Simulation summary

Crystal  Symmetry  Case  Theory  Remark  Result
BrNaO₆Ra₂  Fm3̄m  -1% equibiaxial strain in (001)  HSE  -  volumetric mass density 7.527 g/cm3; mean nearest-neighbor separation 2.069 Å; min. O–1NN distance 1.778 Å; largest O–ligand distance in the first coordination shell 1.786 Å
CaIn2O4  P21/m  -  r²SCAN  -  static ε_r 13.7
Zr-W-V compound ZrWV₄  F4̄3m  -  PBEsol+DMFT  -  computed band gap 0.00 eV
Al₂Fe₃Ge  P4/mmm  -  PET-OMat-S (machine-learned potential)  -  arithmetic mean of the Voigt and Reuss shear moduli 88.40 GPa; isotropic Young's modulus in the Voigt–Reuss–Hill (VRH) scheme 225.3 GPa; C11 250.1 GPa; C12 124.3 GPa; C13 123.5 GPa; C33 256.4 GPa
barium zirconium nitride (BaZrN₂)  R3̄m  -  r²SCAN  -  volumetric mass density 6.687 g/cm3; mean nearest-neighbor separation 2.419 Å; a-axis length 3.416 Å; c-axis length 18.91 Å; shortest Zr nearest-neighbor distance 2.292 Å
sodium metaantimonite  C2/c  -  GGA-PBEsol  -  lowest zone-center optical phonon frequency (negative if imaginary) 68.50 cm-1
Br₂CdI₂Pb  C2/m  +1.12% [010]/[001] shear strain  evGW0@r²SCAN  -  computed smallest valence-to-conduction band gap at the same k-point 4.187 eV
Co-Pt-Al compound Co₂Pt₂Al  C2/m  -  vdW-DF-C09  -  computed band gap 0.00 eV
Nb-V-Mo compound Nb₂VMo  Fm3̄m  -  optB86b-vdW  -  volume per atom 16.0 A^3/atom
Ti-Mo-Pt compound Ti₂MoPt  Fm3̄m  using the Hf₂MoPt cell parameters  SevenNet-l3i5 (machine-learned potential)  -  lowest zone-center optical phonon frequency (negative if imaginary) -27.77 cm-1
beryllium zinc oxide (BeZn₃O₄)  I4̄2m  -  MACE-MPA-0 (machine-learned potential)  -  volume per atom 10.8 A^3/atom
Pd3Cd  Pm-3m  -  HSE  -  lowest zone-center optical phonon frequency (negative if imaginary) 127.8 cm-1
yttrium nickel telluride (Y₂Ni₂Te)  P6̄m2  -  HSE  -  volume per atom 22.2 A^3/atom
Ca-Cu-Al compound CaCu₂Al  P6₃/mmc  using the BaCu₂Al cell parameters  WC  -  DOS within ~0.2 eV of E_F 0.465 states/eV per atom
Pd3Cu  P4/mmm  -  PET-OMat-S (machine-learned potential)  -  volume per atom 14.5 A^3/atom
Br₂Cl₂KNa₂Tl  P2/m  -  GGA-PBEsol  -  heat of formation -1.57 eV/atom
ordered Ta₀.₅Nb₀.₅Mo₃  Amm2  -  HSE  doubtful: it includes the strain energy of another functional's geometry  heat of formation -0.11 eV/atom
Ti-Pt compound Ti₂Pt  I4/mmm  -  r²SCAN  -  volumetric mass density 10.15 g/cm3; mean nearest-neighbor separation 2.726 Å; a-axis length 3.148 Å; c-axis length 9.607 Å; average Pt-site bond length (8 nearest neighbors) 2.726 Å
Ba2Cu2STeSe  Cm  +2% biaxial strain in the (001) plane, other dimensions held  GGA-PBEsol  -  computed band gap 0.87 eV
SnZr2S3Se3  P3m1  -  r²SCAN+D3(BJ)  -  hole effective mass m_h* harmonically averaged over directions 0.360 m_0
Au₄K₄SSe₃  Pm  -  WC  doubtful: it includes the strain energy of another functional's geometry  alloy formation enthalpy from the Pnma parent compounds KAuS and KAuSe 1.005 meV per atom
CsK₂O₈P₂Sc  P3̄m1  uniaxial strain ε = +2.4% along [112̄0]  GGA-PBEsol  -  computed band gap 4.06 eV
Li-Cd-Sn compound Li₂CdSn  F4̄3m  -  HSE  -  computed band gap 0.00 eV
Y-Zr-Zn compound YZrZn₆  P6̄m2  -  r²SCAN+D3(BJ)-ATM  -  heat of formation -0.33 eV/atom